Calculated properties

At the HSE06-D3(BJ)//r2SCAN+rVV10 level, the reaction O-H* + Hf(OtBu)4 → O-Hf(OtBu)3* + tBuOH (Hf(OtBu)4 = tetrakis(tert-butoxo)hafnium) at a full inhibitor layer of bis(dimethylamino)dimethylsilane (bound by SiMe2(NMe2)2 + H* → SiC4H12N* + C2H7N; 2.1 per nm²), less one molecule per cell, on amorphous SiO2 with 4.1 OH/nm² (1.45 nm² supercell) (remark: not checked against measurements; crowded by its periodic images; one patch of a glass that a learned potential made; the reference layer relaxed to a lower form; the slab has a lower form) shows an ETS − EIS, with the adsorbed state as initial state (IS) of 0.65 eV.
At the r2SCAN+rVV10 level, Y/P co-substituted HfO2 (monoclinic, P21/c) with cation fractions of 9.38% and 9.38%, respectively (σ = 0, single SQS configuration, Hf26Y3P3O64) shows a mean net Bader charge of Y of 2.24 e, a mean net Bader charge of Hf of 2.72 e, a mean net Bader charge of P of 3.87 e and a mean net Bader charge of O of -1.39 e.
According to r2SCAN+rVV10, wurtzite AlN with Y on 50% of the cation sites (stress-free, one quasi-random Al24Y24N48 cell, single domain) (remark: not checked against measurements) has an elastic constant C11 of 207 GPa, an elastic constant C12 of 129 GPa, an elastic constant C13 of 115 GPa, an elastic constant C33 of 174 GPa and an elastic constant C44 of 76 GPa.
According to PBE0-D3(BJ)/SMD//B3LYP-D4, Ge–Si bond cleavage in Ge(SiH3)2F-SiH3 (a cluster model of SiGe) by HF in aqueous solution (3 additional explicit H₂O, etchant at 1 mol L⁻¹, associative reaction path) (remark: this method missed its lab check; the change with temperature is unreliable; ωB97M-V's barriers for Ge and SiGe are far above those from measured etch rates) has a common logarithm of the transition-state theory (TST) rate per bond per second in 1 molar etchant at 80 °C of -11.7.